Computed values

Task: estimate the ωB97M-V//ωB97X-D3(BJ) result for gaseous Co(NMe2)⁺ (cation of: (dimethylamido)cobalt).
Answer: spin multiplicity of the ground state 4

Q: What does RPBE on r²SCAN geometries give for interstitial Ti in amorphous TiN (initial guess: largest voids, structure relaxed, mean across sites) (remark: not checked against measurements; a learned potential made the glass)?
A: The E_sol vs. bulk Ti is -0.75 eV.

Task: estimate the r²SCAN+rVV10 result for tetragonal (P42/nmc) Hf0.5Zr0.5O2 with Ce on 6.25% of the cation sites (clamped to the polar phase's (111) plane at +1% biaxial strain, in its own lowest orientation, one quasi-random Hf15Zr15Ce2O64 cell) (remark: not checked against measurements).
Answer: shortest cell edge in the pseudocubic setting 5.100 Å, median of the three pseudocubic lattice parameters 5.105 Å and largest pseudocubic lattice parameter 5.231 Å

Task: estimate the r²SCAN result for an O atom (neighbours Zn at 1.93 Å (which has 4 O), Ga at 1.99 Å (5 O), In at 2.15 Å (5 O), In at 2.21 Å (4 O); 3.57 Å from the defect) at an O vacancy holding one H (charge 0; as H on metal; the missing O was bonded to 1 In and 2 Ga; nearest metals Ga at 1.9 Å, In at 2.6 Å, Ga at 2.7 Å, In at 3.0 Å and In at 3.6 Å) in amorphous indium gallium zinc oxide with an atomic ratio of In:Ga:Zn = 1:2:1 (remark: not checked against measurements; a learned potential made the glass; this form is never the stable one in HSE06).
Answer: oxygen-17 isotropic hyperfine coupling (HFC) -55.7 MHz, smallest-magnitude principal value of the ¹⁷O hyperfine tensor -45.2 MHz, intermediate-magnitude principal value of the ¹⁷O hyperfine tensor -45.3 MHz and principal value of A(¹⁷O) with the largest magnitude -76.5 MHz

Task: estimate the optB88-vdW//rev-vdW-DF2 result for the reaction Al(EtCp)I* → AlI* + (EtCp)* on Al/Ir-terminated IrAl(110) (remark: this method puts whole depositions too far uphill).
Answer: energy of reaction with all species adsorbed separately 0.03 eV

Q: What does PBEsol on rescaled r²SCAN geometries give for a free-standing 0.76 nm thick (111) film of CoSi (P213) (12 atomic layers, unlike faces with the top one Co-terminated and cut 0.71 Å above the next Si layer, 300 K, current along [1-21]) (remark: not checked against measurements; functionals differ widely on its moments)?
A: The width-normalized ballistic conductance at ΔEF = -0.2 eV is 3.03 G₀/nm, the width-normalized ballistic conductance at ΔEF = -0.1 eV is 2.94 G₀/nm, the width-normalized ballistic conductance at ΔEF = +0.1 eV is 2.38 G₀/nm and the width-normalized ballistic conductance at ΔEF = +0.2 eV is 2.31 G₀/nm.

Q: What does rev-vdW-DF2//PBE0-D3(BJ) give for the gas-phase reaction Si(CH3)3(N(C(CH3)(NCH3))(CH3)) → Si(CH3)3(N(C(CH3)(N))(CH3)) + CH3?
A: The reaction enthalpy at 298 K is 322.0 kJ/mol.

Q: What does ωB97M-V//ωB97X-D3(BJ) give for gaseous MoMe(CO)2⁺ (triplet, cation of: dicarbonyl(methyl)molybdenum) (remark: the singlet is spin-contaminated, so the true gap is probably about twice this)?
A: The electronic energy of the singlet state with respect to the triplet state is 0.30 eV.

Q: What does HSE06 on r²SCAN+rVV10 geometries give for a free-standing (100) film of 3 cation layers cut from rutile (P42/mnm) TiO2 (bare) (remark: not checked against measurements; the k-mesh can miss a band edge)?
A: The ionisation energy (mean of both faces) is 8.88 eV, the electron affinity referenced to the mean vacuum level of the two surfaces is 5.11 eV and the theoretical VBM–CBM gap (counting any surface states) is 3.77 eV.

Task: estimate the r²SCAN result for an O atom (bonded to 4 In at 2.07 to 2.21 Å) in amorphous indium-gallium oxide (3:1 In:Ga) (quenched structure 1, no defects) (remark: such values missed their lab check; a learned potential made the glass).
Answer: C_Q (e²qQ/h) of ¹⁷O 1.98 MHz and asymmetry parameter η of the electric field gradient tensor 0.54

Task: estimate the r²SCAN+rVV10//rev-vdW-DF2 result for RhI3 adsorbed on Al/Rh-terminated RhAl(110) (remark: the same calculation in rev-vdW-DF2 missed its lab check on binding energies; some starts fell apart, so it may be short-lived).
Answer: harmonic Gibbs free energy of adsorption at 10 Pa and 200 °C -5.28 eV, harmonic Gibbs free energy of adsorption at 10 Pa and 300 °C -5.00 eV and harmonic Gibbs free energy of adsorption at 10 Pa and 400 °C -4.71 eV

Task: estimate the rev-vdW-DF2 result for CH3NC(CH3)NC adsorbed on the Ru(0001) surface.
Answer: nearest-neighbour C_ads–Ru_surf distance 2.00 Å, nearest-neighbour N_ads–Ru_surf distance 2.09 Å, maximum C–N bond distance in the adsorbate 1.45 Å and d(C–C) in the adsorbate 1.50 Å

Q: What does r²SCAN+rVV10 give for iPrOH adsorbed on Si(100)-(2×1), with one OH and one H on each dimer, and every OH on the same side of the row (coverage 0.85 per nm², intact)?
A: The net Bader charge of the adsorbate is 0.02 e and the adsorbate-induced shift of the vacuum level is 0.05 eV.

Task: estimate the HSE06 on r²SCAN+rVV10 geometries result for a free-standing (111) film of 2 cation layers cut from monoclinic (P21/c) ZrO2 (bare) (remark: not checked against measurements; the k-mesh can miss a band edge).
Answer: ionisation energy (mean of both faces) 7.79 eV, electron affinity referenced to the mean vacuum level of the two surfaces 2.32 eV and theoretical VBM–CBM gap (counting any surface states) 5.47 eV

Q: What does HISS give for O-site vacancy in amorphous quaternary In–Ga–Zn–O, In:Ga:Zn = 3:2:1 (averaged across samples) (remark: a learned potential made the glass; not checked against measurements)?
A: The depth of the thermodynamic transition level ε(+2/0) below the CBM, using the most stable site for each charge is 0.07 eV.

Task: estimate the rev-vdW-DF2 result for the AlCl3 adsorption complex on clean Ag(111) (0.87 intact molecules per nm²) (remark: the same calculation in r2SCAN+rVV10 missed its lab check; counts from the monomer, though the vapour can be largely dimers).
Answer: energy of adsorption, negative when adsorption is favorable -1.05 eV